Calculated properties

Calculations on Zr2HfN3 in P-3m1 (uniaxially strained by -2.4% along [11-20]) with DFT-PBEsol yield an average DOS within approximately ±0.4 eV of the Fermi level of 0.315 states/eV per atom, a strain-induced change in total energy of 7.092 meV atom⁻¹ and a stress along the uniaxial loading direction (positive for tension) of -8.500 GPa.

With DFT (LDA), we obtain for NbCrLiO4 in Imma (remark: doubtful) an average DOS within approximately ±0.4 eV of the Fermi level of 0.254 states/eV per atom and a spin polarization near EF of -35.88 %.

With r²SCAN+D3(BJ), we obtain for ZrHf2WS5Se3 in Pm an average DOS within approximately ±0.4 eV of the Fermi level of 0.294 states/eV per atom.

With rev-vdW-DF2, we obtain for NbTaTiC3 in P-3m1 (P-3m1 atomic arrangement with 33% mixed pairs) an average DOS within approximately ±0.4 eV of the Fermi level of 0.325 states/eV per atom.

With DFT-r2SCAN, we obtain for Re3WO12 in Pmm2 (remark: doubtful) an average DOS within approximately ±0.4 eV of the Fermi level of 0.317 states/eV per atom.

With DFT-r2SCAN, we obtain for Re2PbO6 in R-3m (uniaxially strained by -2.4% along [0001]) an average DOS within approximately ±0.4 eV of the Fermi level of 0.382 states/eV per atom.

Calculations on V2Ti3MoN6 in Pmm2 (constrained to the ZrTi3V2N6 lattice) with WC yield an average DOS within approximately ±0.4 eV of the Fermi level of 0.634 states/eV per atom.

Calculations on W2Ti2S3Se5 in P3m1 with GFN1-xTB (tight binding) yield an average DOS within approximately ±0.4 eV of the Fermi level of 0.462 states/eV per atom.